First-principles data

Ta2GaC [R3m] by PET-MAD-S 1.6 (machine-learned potential) => formation energy -0.6 eV/atom
SnTiO4 [Pca21, No. 29], SL with (m, n) = (2, 2) by r2SCANh => calculated band gap 4.1 eV
V4W [I4/m, No. 87] by EV93 => calculated band gap 0.0 eV
3R-WS2 by OFR2 => calculated band gap 1.1 eV [experimental value: optical gap = 2.07 eV (3R)]